First-principles data

At the LAK on r2SCAN geometries level, a Ga atom (bonded to 4 O; 2.62 Å from the defect) at interstitial H (charge +1; as a hydroxyl; nearest metals Ga at 2.4 Å, Ga at 2.6 Å, In at 2.7 Å, In at 2.8 Å and Ga at 2.9 Å) in InGaZnO₄ (amorphous, quench rate = 270 K/ps) (remark: such values missed their lab check; a learned potential made the glass) shows a quadrupole coupling C_Q of ⁷¹Ga of 21.4 MHz. At the rev-vdW-DF2 level, the RuHCl(CO)₃/Ru(0001) adsorption system (remark: a ligand is bound by another atom than usual; some starts fell apart, so it may be short-lived) shows a longest C-O bond length within the adsorbate of 1.24 Å, a Ru-O bond length within the adsorbate of 2.29 Å, a Ru-Cl bond length within the adsorbate of 2.52 Å and a Ru-H bond length within the adsorbate of 1.71 Å. According to ωB97M(2) with measured sublimation enthalpies and rev-vdW-DF2's formation energy of the solid, the reaction Ru(dmbd)(CO)3(g) + 6 Al(CH3)3(g) → RuAl6(s) + dmbd(g) + 3 CO(g) + 18 CH3(g) (dmbd: 2,3-dimethylbutadiene) (remark: the same calculation in ωB97M-V missed its lab check) has a reaction enthalpy at 298 K of 31.85 eV. At the PBEsol ΔSCF on r2SCAN geometries level, the fluorine interstitial complexed with the oxygen interstitial in 4H-silicon carbide (4H polytype, charge +1, on the C site with 4 Si at 1.88 to 1.90 Å, atom: O with 1 C at 1.40 Å and 2 Si at 1.74 to 1.86 Å, part of the defect) (remark: such values missed their lab check) shows a core-level O 1s binding-energy shift (relative to O on C's site at charge +2) of 0.08 eV. According to optB88-vdW//rev-vdW-DF2, SiI₂OC(CH₃)(CHC(CH₃)(O))* → SiIOC(CH₃)(CHC(CH₃)(O))* + I* on the Si-terminated PtSi(011) surface (b < a < c) (remark: the same calculation in rev-vdW-DF2 missed its lab check) has an activation barrier from the adsorbed reactant of 0.18 eV. According to r2SCAN + Boltzmann transport with a constant mean free path, CaZn2 in P63/mmc (r2SCAN structure) (remark: this method missed its lab check) has an apparent carrier density from the size of the mean Hall coefficient at 295 K of 3.18 ×10²² cm⁻³ and a Hall mobility at 295 K per nm of mean free path of 1.32 cm²/(V s). At the CCSD(T)//PBE0-D3(BJ) level, the gas-phase reaction Ge(nPr)4 → Ge(nPr)3 + nPr shows a bond dissociation enthalpy at 298 K of 329.6 kJ/mol. According to HSE06 on r2SCAN geometries, an O atom (bonded to 2 In and 1 Ga; 2.72 Å from the defect) at an O vacancy holding two H (charge 0; as two H on metals; the missing O was bonded to 2 In and 1 Ga; nearest metals Ga at 1.8 Å, In at 2.1 Å, In at 2.4 Å, Ga at 3.4 Å and Zn at 3.5 Å) in amorphous phase of In-Ga-Zn-O with 3:1:2 cation stoichiometry (remark: such values missed their lab check; a learned potential made the glass) has a quadrupole coupling C_Q of ¹⁷O of 3.06 MHz. Experiment gives TiSi2 (Fddd) a formation enthalpy of -42.9 kcal/mol (298 K). At the r2SCAN+rVV10//rev-vdW-DF2 in VASP level, C54-titanium disilicide shows a formation energy of -0.6 eV per atom. According to DFT-HSE06, interstitial C inside the layer in free-standing monolayer 1T-SnS2 (remark: the same atoms are lower as another defect; such sites, shapes and spins missed their lab check) has a net spin moment (charge -2) of 0.0 μB, a distance from the C atom to its nearest neighbour, S (charge -2) of 1.75 Å and a Bader charge of the C atom (charge -2) of -0.79 e. According to r2SCAN+rVV10, the etch step (*O)2Si(OH)2 + H2O(g) + H2O(g) → (*O)Si(OH)3 + *OH + H2O(g) (H2O breaking the Si-O back bond, with a second H2O as the proton's relay; once the site has reacted with 1 H2O) on OH-terminated amorphous SiO₂ (4.1 OH nm⁻²) (Si center with Si-O distances of 1.61, 1.63, 1.63 and 1.63 Å before reaction, 1.63 Å bond cleaved, 1.45 nm² simulation cell) (remark: one patch of a glass that a learned potential made; one site of one small amorphous model; the surface is metastable, as it has a lower form; charges from the smooth valence density) has a Bader charge of the reacting Si atom at the transition state of 3.22 e. According to RPBE, the Σ11 (332)[1-10] symmetric tilt grain boundary in CsCl-type RuAl (remark: not checked against measurements) has a grain boundary energy of 1.144 J/m². According to r2SCAN-D4//rev-vdW-DF2, solid Al(C7H9O2)3 (C7H9O2 has SMILES CC(=O)C1=C([O-])CCC1) (molecular crystal, space group P21/c, Z = 4 in the primitive cell) (remark: the same calculation in rev-vdW-DF2 missed its lab check on differences between like compounds) has a static sublimation energy (no vibrations) of 172.1 kJ/mol, a sublimation enthalpy at 298 K (estimated as the static energy minus 2RT) of 167.1 kJ/mol and a D4 dispersion part of the static sublimation energy of 105.8 kJ/mol. According to r2SCAN+rVV10, a freestanding HfO₂ membrane with (110) faces and 3 cation layers, derived from the polar oIII polymorph (Pca2_1) (bulk P ∥ c, clean slab) (remark: the same calculation in HSE06 missed its lab check; it may have no barrier to the lower form; only metastable; the k-mesh can miss a band edge) has an ionisation energy (from the bulk band edge, mean of both faces) of 5.95 eV. According to DFT-PBEsol, perovskite BaZrO3 ((001) film at 0% biaxial strain, space group C2/m, pseudocubic axes a ≤ b, single domain at 0 K and fixed strain) (remark: not checked against measurements; its symmetry isn't settled) has a permittivity between fields of ±1 MV/cm (normal to the film) of 54.3, a polarization induced by 1 MV/cm (normal to the film) of 4.72 μC/cm² and an energy density stored at 1 MV/cm (normal to the film) of 2.39 J/cm³. According to ωB97X-D3(BJ), gaseous Cu(CNMe) (name: (methyl isocyanide)copper) has a zero-point energy of 1.272 eV, a lowest harmonic wavenumber of 62 cm-1 and a highest harmonic wavenumber of 3179 cm-1. According to LAK on r2SCAN geometries, an O atom (bonded to 2 In, 1 Ga and 1 Zn; 3.33 Å from the defect) at an O vacancy (charge 0; the missing O was bonded to 3 In and 1 Ga; nearest metals In at 1.4 Å, Ga at 2.1 Å, In at 2.3 Å, In at 2.6 Å and Zn at 3.3 Å) in amorphous phase of In-Ga-Zn-O with 3:2:1 cation stoichiometry (remark: such values missed their lab check; a learned potential made the glass; it may ionize in a larger cell) has a quadrupole coupling C_Q of ¹⁷O of -2.67 MHz. At the scalar-relativistic r2SCAN level, the isolated neutral Zr–Pb diatomic system (energetically most favorable electronic state identified) shows a highest occupied orbital energy (2.4 Å apart) of -3.74 eV and a highest occupied orbital energy (2.6 Å apart) of -4.00 eV. According to r2SCAN on r2SCAN+rVV10 geometries, a free-standing (111) film of 5 cation layers cut from cubic P-43m ZrO2 (at +1.5% biaxial strain, bare, held to its symmetry) (remark: not checked against measurements) has an energy of the equally strained crystal that it was cut from relative to the bulk monoclinic (P21/c) phase without strain of 120.9 meV per cation. According to ωB97M-V//ωB97X-D3(BJ), the gas-phase dissociative electron attachment e⁻ + SiPh(OMe)2 → SiPh(OMe)⁻ + OCH3 (remark: not checked against measurements) has a thermochemical threshold energy at 0 K of 2.60 eV. According to r2SCAN+rVV10, BaSnO₃ perovskite (stress-free, space group Pm-3m, pseudocubic axes a ≤ b ≤ c) (remark: this method missed its lab check) has a soft-mode frequency along a of 135 cm-1, a soft-mode frequency along b of 135 cm-1, a soft-mode frequency along c of 136 cm-1, a soft-mode share of the ionic permittivity along a of 0.33, a soft-mode share of the ionic permittivity along b of 0.33 and a soft-mode share of the ionic permittivity along c of 0.34. At the DFT-r2SCAN level, WSi2 in I4/mmm (C11b structure, in shear on (001) along [100], other stresses relaxed) (remark: this method missed its lab check; in r2SCAN an instability sets in before the peak) shows an ideal shear strength (first peak of the true stress) of 41.0 GPa and a ratio of the ideal strength to the shear modulus of 0.185. According to HSE06 ΔSCF on r2SCAN+rVV10 geometries, a surface O atom (bonded to 5 Al; 2.2 Å below the adsorbate-free surface's top heavy atom) beside reacted ZnEt2 (split into C2H5Zn (on O) and C2H5 (on Al)) on bare α-Al2O3(0001) (coverage 0.73 per nm²) (remark: its lab check passed, but had no case like this; other products may be lower) has a core-level O 1s binding energy (from the vacuum level of the adsorbate-free surface, calibrated to one measured line) of 535.61 eV and a core-level O 1s binding-energy shift (relative to the substrate's own line) of 0.37 eV. At the TASK on r2SCAN geometries level, In₂O₃ (Ia-3) doped with fluorine to 9.5×10²⁰ cm⁻³ (2.08% of the oxygen sites) (periodically repeated neutral dopants, lattice constants fixed at the undoped r2SCAN values, no SOC) (remark: the same calculation in HSE06 missed its lab check) shows a theoretical change in the band gap on doping (between the host-like band edges) of -0.079 eV.